PBEsol run on monoclinic YKRb2F6 (P21/c, No. 14), neutral Xe interstitial (Xe_i), relative to the pure elements, supercell of 40 atoms finished: formation energy E_f = 1.58 eV